Calculated properties

* baddeleyite-type hafnium dioxide, point defect Bi_Hf, net magnetization 0 μB (q = +1), 1 μB (q = 0): r²SCAN (remark: one charge is never the lowest (negative U); such energies were too low in their lab check) E_em^vert (e⁻ capture, initial q = +1) 2.19 eV, E_opt (vertical), electron photoionization to the conduction band from charge 0 4.11 eV
* wurtzite GaN [P63mc], Sc on Ga's site next to a vacancy of N, net spin 1 μB at charge +2 and 0 μB at charge +1: HISS (remark: such values missed their lab check) E_em^vert (e⁻ capture, initial q = +2) 2.27 eV, vertical photoionisation energy for hole release from charge state +2 1.79 eV
* low quartz (silicon(IV) oxide), point defect Te_O, net spin moment: 2 μB for charge +2, 1 μB for charge +1, metastable defect configuration for charge +2: r²SCAN (remark: such energies were too low in their lab check) E_em^vert (e⁻ capture, initial q = +2) 4.01 eV, vertical photoionisation energy for hole release from charge state +2 2.59 eV
* beta-Si3N4 [P63/m], Rh on Si's site, net spin 1 μB at charge 0 and 2 μB at charge -1: r²SCAN (remark: such energies were too low in their lab check) E_em^vert (e⁻ capture, initial q = 0) 2.60 eV, E_opt (vertical), electron photoionization to the conduction band from charge -1 3.92 eV, vertical emission energy for radiative capture of a hole by the defect in charge state -1 1.07 eV, vertical photoionisation energy for hole release from charge state 0 2.39 eV
* 4H-carborundum, point defect Cl_C, C(h) site, total magnetization 0 μ_B (q = +1) and 1 μ_B (q = 0): HISS (remark: the spin is unsure; such values missed their lab check) E_em^vert (e⁻ capture, initial q = +1) 0.14 eV, E_opt (vertical), electron photoionization to the conduction band from charge 0 1.62 eV, vertical emission energy for radiative capture of a hole by the defect in charge state 0 2.06 eV, vertical photoionisation energy for hole release from charge state +1 3.54 eV
* c-elemental silicon, O_i–C_i, net magnetization 1 μB (q = +1), 0 μB (q = 0): r²SCAN (remark: such energies were too low in their lab check) E_em^vert (e⁻ capture, initial q = +1) 0.52 eV, E_opt (vertical), electron photoionization to the conduction band from charge 0 0.67 eV, vertical emission energy for radiative capture of a hole by the defect in charge state 0 0.10 eV, vertical photoionisation energy for hole release from charge state +1 0.26 eV
* monoclinic zirconium oxide [P2_1/c], point defect Os_Zr, net spin moment: 1 μB for charge -3, 0 μB for charge -4, metastable defect configuration for charge -3: HISS (remark: one charge is never the lowest (negative U); such values missed their lab check) E_em^vert (e⁻ capture, initial q = -3) 0.20 eV, E_opt (vertical), electron photoionization to the conduction band from charge -4 2.17 eV